Computed values

Within r²SCAN, the interface between crystalline MoPt and a-ZrO2, with 2 O/nm² at the interface (remark: a learned potential made the glass) is found to have a work function of the metal surface exposed by separating the interface of 5.428 eV and an ideal work of separation with unrelaxed surfaces of 3.540 J/m^2.